First-principles data

crystal  system  functional  remark  result
otherwise H-passivated Si(001)-(2×1) surface  band of the symmetric Si-H stretch of SiH3 bonded to Si (one mode per cell) at the reacting site after the step Si2H6(g) → Si2H5* + H* (at the two atoms of one dimer (bare Si and bare Si)), 2.4 nm² cell  GGA-PBEsol  not checked against measurements; the product may have lower forms; rough, from few k-points  infrared band strength per cell, summed over the two in-plane axes 58 km/mol
α-cristobalite SiO2(101) surface with 4.9 single silanol groups per nm²  band of the O-H stretch of OH bonded to Si (one mode per cell) at the reacting site after the step Mo(CO)6 → Mo(CO)5* + CO, 1.6 nm² cell  GGA-PBEsol  not checked against measurements; the product may have lower forms  surface-normal component of the infrared intensity per cell 39 km/mol